AsIn₃PSb in Imm2 | DFT (LDA) | formation energy -0.15 eV/atom
FeMnNi(110) slab in Pmmm, 8.0-Å-thick slab | DFT (PBEsol) (remark: doubtful) | magnetic moment 0.58 Bohr magnetons per atom
NbO (niobium(II) oxide) in Pm3̄m, (110) surface plane, 4.0-Å-thick slab | DFT (r2SCAN) (remark: doubtful: it includes the strain energy of another functional's geometry) | surface energy per unit area 2.88 J m-2
costibite cobalt sulfoantimonide, substitutional Bi on the Sb site, substituted fraction x = 1/8 | r2SCAN+rVV10 (remark: doubtful: it includes the strain energy of another functional's geometry) | substitutional energy 0.60 eV
W3Mo2 in Fmmm, (010) surface, 8.9 Å film | DFT (r2SCAN) | surface energy per unit area 3.33 J m-2
zinc blende aluminum monophosphide(110) slab in F4̄3m, 9.7-Å-thick slab | DFT (PBE) | ionisation energy 5.71 eV
TaNbSi2C4 in P3m1, Bi substituting for Si (site 1 of 2), 1 in 8 | DFT (PBEsol) | lattice constant a 3.221 angstrom | cell length c 11.24 angstrom | average distance from the dopant site to its 4 nearest neighbors 2.303 angstrom | relative change in volume per atom 3.924 %
AlN₃Sc₂(010) slab in Immm, 8.9-Å-thick slab | DFT (PBE) | ionisation energy 3.83 eV